According to HSE06-D3(BJ)//r2SCAN+rVV10, the ligand transfer O* + Htfac → O-H* + tfac* (tfac = trifluoroacetylacetonate), which hands tfac to a top Zr atom (originally bonded to 6 O) on bare monoclinic ZrO2(-111) (1.33 nm² cell) (remark: not checked against measurements) has an adsorption energy before reaction (negative if bound) of -1.37 eV, an E(product) − E(separated reactants) of -2.46 eV and a ΔE_rxn from separated reactants to product, lowest-energy surface structure found of -2.75 eV.